DFT results

- BaSrGa4 [No. 191]: r2SCAN energy of formation -0.59 eV per atom
- Mn2Ga3 [No. 139]: r2SCAN energy of formation -0.12 eV per atom
- RbHfTe2 [No. 166], no spin: r2SCAN energy of formation -1.03 eV per atom
- Nd3AlO6 [No. 36]: r2SCAN energy of formation -3.58 eV per atom